Computed values

Task: estimate the r²SCAN+rVV10 result for an antiparallel bilayer of CdBr2 on InSe with its upper layer shifted 5/6 of the cell's long diagonal from AbbA AcB stacking (sites lettered from the bottom, anions in capitals, strained to a common lattice, AbbA BaC is at 1/3) (remark: not checked against measurements).
Answer: energy difference from the AbbA BaC stacking order 46.63 meV per unit cell, d_int (distance between the layers' facing atomic planes) 3.587 Å and electrostatic potential offset between vacuum plateaus (top minus bottom) 38.2 mV

Task: estimate the rev-vdW-DF2 result for an antiparallel bilayer of PtS2 on GaS midway between AbbA BaC and AbbA CbA stacking (registry given bottom first, anions in caps, strained to a shared lattice constant a) (remark: not checked against measurements; sensitive to the choice of valence shells).
Answer: energy difference from the AbbA BaC stacking order 12.24 meV per unit cell and d_int (distance between the layers' facing atomic planes) 3.122 Å